Crystal; Symmetry; Case; Theory; Remark; Result
Y2Sc2InN5; I4mm; -1% biaxial strain in the (001) plane; PBEsol; -; "elastic strain energy 2.838 meV/atom; half-trace of the in-plane stress tensor (compression negative) -3.447 GPa"
LaTiAl2O6; Imm2; using the LaYAl2O6 cell parameters; r2SCAN; -; "mean nearest-neighbor separation 1.965 angstrom; average Ti-site bond length (5 nearest neighbors) 2.142 angstrom"
Si; C2/m; -0.8% biaxial strain in the (001) plane; PBEsol; -; "maximum first-shell bond length around silicon 2.401 angstrom; out-of-plane strain ε⊥ for the (001) orientation 0.530 %"
Ru; -; -; PBE; -; electronic DOS in a window of about ±0.2 eV centered on the Fermi energy 0.844 states/eV per atom
Bi2RuFeO6; R3; -1.6% uniaxial strain parallel to [0001]; PBE; -; volume per atom 12.7 Å^3/atom
Sn3N4; I-43d; at p = 20 GPa; MACE-MPA-0 (machine-learned potential); -; enthalpy relative to the P63/m phase -327.5 meV/atom
Zn2Sn2GeO8; C2/m; -; PBE0@PBE; -; calculated Eg (direct) 3.875 eV
NiPt; R-3m; +1.2% uniaxial strain parallel to [0001]; MACE-MPA-0 (machine-learned potential); -; volume per atom 13.7 Å^3/atom
Ge2NBr; Pmn21; using the Ge2NCl cell parameters; GLLB-SC; -; harmonic mean of the directional hole effective masses 0.677 mₑ
Si6CGe5; P3m1; (0001)-plane biaxial strain: +0.8%; PET-OMat-S (machine-learned potential); -; volume per atom 20.2 Å^3/atom
Ba2Ta2O7; Fd-3m; -; PBEsol; doubtful: it includes the strain energy of another functional's geometry; E_form -2.91 eV/atom
Fe3Co; Cmmm; +0.75% uniaxial strain along [001]; LDA; -; volume per atom 10.5 Å^3/atom